DFT results

r²SCAN+rVV10 predicts that I6 Pd1 Pt2 (P-1, No. 2) has an enthalpy of formation of -0.18 eV/atom. PBE predicts that magnesium silicide (P6222, No. 180) has a net magnetization of 0.00 Bohr magnetons per atom. PBEsol predicts that Cl6 Mo3 S2 (P3m1, No. 156) has a calculated bandgap energy of 0.37 eV. r2SCAN predicts that CaFe2P4 (I4/mmm) has a net magnetization of 0.29 Bohr magnetons per atom. HSE06 predicts that As1 La1 Te1 (Pnma, No. 62) has a calculated bandgap energy of 0.43 eV. r²SCANh gives Lu2 O6 Ti1 Zn1 (P21/c, No. 14) a calculated bandgap energy of 4.43 eV. r²SCAN+U predicts that CoF (P1) has a calculated smallest direct band-gap energy E_g,dir of 1.62 eV. r2SCAN gives I2 Lu1 Sn1 Y1 (P2/m, No. 10) a mass per unit volume of 5.89 g/cm³, a formation energy ΔE_cp relative to the most competing phases of 9 meV/atom and a cohesive energy of the solid of 4.08 eV/atom.